According to PET-OMat-S (machine-learned potential), CrLiO4Rb [P6_3] has a G_Hill of 14.03 GPa, a Young's modulus (Voigt–Reuss–Hill average) of 35.91 GPa, a single-crystal elastic constant C11 of 43.62 GPa, a single-crystal elastic constant C12 of 16.41 GPa, a single-crystal elastic constant C13 of 17.79 GPa and a single-crystal elastic constant C33 of 55.89 GPa.
According to DFT-r2SCAN, Cu2GeO4Sr [P3_221] has an onset energy of strong light absorption (abs. coeff. 10/μm) of 2.587 eV, a R(589 nm) of 17.53 %, a refractive index at 589 nm of 2.422, an imaginary refractive index (589 nm) of 0.194, a refractive index at 193 nm of 2.014 and an imaginary refractive index (193 nm) of 0.727.
According to DFT-PBEsol, AsMnNaO4 [I-4] (120° spin-spiral state) has a mean nearest-neighbour (NN) spacing of 1.849 Å.
According to DFT-PBEsol, CuINi2O6 [R3] has a N(E) within ~0.2 eV of EF of 0.512 states/eV per atom and a spin polarisation near the Fermi level of -59.85 %.
At the PBEsol+DMFT level, InIrRh6 [P4/mmm] shows a largest persistent d-electron local moment in the paramagnet of 0.120 Bohr magnetons, a largest instantaneous d-shell moment m_inst of 1.315 Bohr magnetons and a quasiparticle mass enhancement of 1.169.
According to MACE-MPA-0 (machine-learned potential), ZrGeSiN4 [Imma] has a min. optical phonon freq. at Γ (imag. as negative) of -66.58 cm⁻¹.
According to SevenNet-0 (machine-learned potential), Co6NbTi5 [Cmmm] (P = 4 GPa) has a mean atomic volume of 13.2 Å^3/atom.
According to DFT-r2SCAN, Ga6Ti5 [Cmmm] has a theoretical density of 6.280 g/cc, a mean nearest-neighbour (NN) spacing of 2.582 Å, an a of 4.071 Å, a unit cell dimension b of 27.93 Å, a c of 3.059 Å and a d_avg (Ga site to first-shell neighbours) of 2.498 Å.